Computed values

According to PBEsol on HSE06 geometries, the complex formed by interstitial oxygen and silicon on the indium site in bixbyite indium sesquioxide in Ia-3, no. 206 (charge 0, spin 1/2, on the In site with 6 O at a mean 2.19 Å, about C1 symmetry) (remark: this charge is never the stable one) has a summed spin population Σρ(In) of -0.01 electrons, a summed spin population Σρ(O) of 1.00 electrons and a summed spin population Σρ(Si) of 0.01 electrons.